First-principles data

When the gas-phase ion-pair formation e⁻ + Mo(NtBu)2(NH2) → Mo(NtBu)2⁺ + NH2⁻ + e⁻ is calculated with PBE0-D3(BJ)//ωB97X-D3(BJ) (remark: not checked against measurements), the reaction threshold energy from thermochemistry at 0 K is 9.58 eV.
When the loss of Br⁻ from ScOBr on gas-phase electron attachment to leave neutral ScO is calculated with ωB97M-V//ωB97X-D3(BJ) (remark: not checked against measurements), the reaction threshold energy from thermochemistry at 0 K is 0.93 eV.
When MnI(CO)⁻ formation from gaseous MnI(CO)2 by electron-induced dipolar dissociation with loss of CO⁺ is calculated with r2SCAN-D4//ωB97X-D3(BJ) (remark: not checked against measurements), the reaction threshold energy from thermochemistry at 0 K is 13.12 eV.
We ran PBE0-D3(BJ)//ωB97X-D3(BJ) on the CHFCl⁺ + Br + 2e⁻ channel in electron ionization of gaseous CHFClBr and found that its reaction threshold energy from thermochemistry at 0 K is 11.18 eV.
When dissociative electron capture by Mo(OAc)2 in the gas phase giving Mo(OAc) + OAc⁻ is calculated with PBE0-D3(BJ)//ωB97X-D3(BJ) (remark: not checked against measurements), the reaction threshold energy from thermochemistry at 0 K is 2.26 eV.
We ran B2GP-PLYP-D3(BJ)//ωB97X-D3(BJ) on the gas-phase dissociative ionization e⁻ + Ga(vinyl) → Ga⁺ + C2H3 + 2 e⁻ (remark: not checked against measurements) and found that its reaction threshold energy from thermochemistry at 0 K is 9.02 eV.
We ran r2SCAN-D4//ωB97X-D3(BJ) on the CrF⁺ + F + 2e⁻ channel in electron ionization of gaseous CrF2 (remark: not checked against measurements) and found that its reaction threshold energy from thermochemistry at 0 K is 13.46 eV.
When the gas-phase ion-pair formation e⁻ + Htriaz → CH3CHNNNHCH(CH3)2⁺ + CH3⁻ + e⁻ (parent molecule: 1,3-diisopropyltriazene) is calculated with B2GP-PLYP-D3(BJ)//ωB97X-D3(BJ) (remark: not checked against measurements), the reaction threshold energy from thermochemistry at 0 K is 9.11 eV.
We ran ωB97M-V//ωB97X-D3(BJ) on dissociative electron capture by GaCl2(NH2) in the gas phase giving GaCl2 + NH2⁻ (remark: not checked against measurements) and found that its reaction threshold energy from thermochemistry at 0 K is 3.00 eV.
We ran PBE0-D3(BJ)//ωB97X-D3(BJ) on the gas-phase dissociative ionization e⁻ + GaMeI → GaI + CH3⁺ + 2 e⁻ (remark: not checked against measurements) and found that its reaction threshold energy from thermochemistry at 0 K is 10.98 eV.
When the gas-phase dissociative ionization e⁻ + AlH2(NHtBu) → AlH2⁺ + NHtBu + 2 e⁻ is calculated with r2SCAN-D4//ωB97X-D3(BJ) (remark: not checked against measurements), the reaction threshold energy from thermochemistry at 0 K is 11.38 eV.
When the gas-phase dissociative ionization e⁻ + Ge(O)Me2 → Ge(O)Me + CH3⁺ + 2 e⁻ is calculated with B2GP-PLYP-D3(BJ)//ωB97X-D3(BJ) (remark: not checked against measurements), the reaction threshold energy from thermochemistry at 0 K is 12.66 eV.
When the gas-phase ion-pair formation e⁻ + TiCl3(SMe) → TiCl2(SMe)⁺ (rearranged) + Cl⁻ + e⁻ is calculated with ωB97M-V//ωB97X-D3(BJ) (remark: not checked against measurements), the reaction threshold energy from thermochemistry at 0 K is 8.56 eV.
When the gas-phase dissociative electron attachment e⁻ + LaCl3(SMe2) → LaCl2(SMe2) + Cl⁻ is calculated with r2SCAN-D4//ωB97X-D3(BJ) (remark: not checked against measurements), the reaction threshold energy from thermochemistry at 0 K is 1.94 eV.
We ran CCSD(T)//ωB97X-D3(BJ) on gas-phase dissociative attachment (e + TiO(OH)2 → OH + TiO(OH)⁻) (remark: not checked against measurements; some of this molecule's thresholds have a large triples correction; a ground state's spin is unsure) and found that its reaction threshold energy from thermochemistry at 0 K is 4.33 eV.
When the gas-phase dissociative electron attachment e⁻ + BCl2(OtBu) → BCl2⁻ + OtBu is calculated with B2GP-PLYP-D3(BJ)//ωB97X-D3(BJ) (remark: not checked against measurements), the reaction threshold energy from thermochemistry at 0 K is 4.61 eV.
When the H-loss channel forming HfCl3⁻ in DEA to gaseous HfHCl3 is calculated with B2GP-PLYP-D3(BJ)//ωB97X-D3(BJ) (remark: not checked against measurements), the reaction threshold energy from thermochemistry at 0 K is 1.86 eV.
When the gas-phase dissociative ionization e⁻ + TiCl3(NEt2) → TiCl2(NEt2)⁺ (rearranged) + Cl + 2 e⁻ is calculated with r2SCAN-D4//ωB97X-D3(BJ) (remark: not checked against measurements), the reaction threshold energy from thermochemistry at 0 K is 11.42 eV.
When the gas-phase dissociative ionization e⁻ + SbH2Et → SbH2 + C2H5⁺ + 2 e⁻ is calculated with ωB97M-V//ωB97X-D3(BJ) (remark: not checked against measurements), the reaction threshold energy from thermochemistry at 0 K is 10.24 eV.
We ran PBE0-D3(BJ)//ωB97X-D3(BJ) on the gas-phase dissociative ionization e⁻ + Al(vinyl)Cl2 → Al(vinyl)Cl⁺ + Cl + 2 e⁻ (remark: not checked against measurements) and found that its reaction threshold energy from thermochemistry at 0 K is 12.04 eV.
We ran CCSD(T)//ωB97X-D3(BJ) on dissociative electron capture by AlH(SiH3) in the gas phase giving AlH + SiH3⁻ (remark: not checked against measurements) and found that its reaction threshold energy from thermochemistry at 0 K is 0.12 eV.
When the gas-phase dissociative ionization e⁻ + TaCl4(OEt) → TaCl4⁺ + OEt + 2 e⁻ is calculated with r2SCAN-D4//ωB97X-D3(BJ) (remark: not checked against measurements; a structure keeps a stray imaginary mode), the reaction threshold energy from thermochemistry at 0 K is 11.05 eV.
When the gas-phase dissociative electron attachment e⁻ + AsMe2(iPr) → AsMe2 + iPr⁻ is calculated with CCSD(T)//ωB97X-D3(BJ) (remark: not checked against measurements), the reaction threshold energy from thermochemistry at 0 K is 2.82 eV.
When the gas-phase dissociative ionization e⁻ + TeOCl → TeCl⁺ + O + 2 e⁻ is calculated with B2GP-PLYP-D3(BJ)//ωB97X-D3(BJ) (remark: not checked against measurements), the reaction threshold energy from thermochemistry at 0 K is 12.36 eV.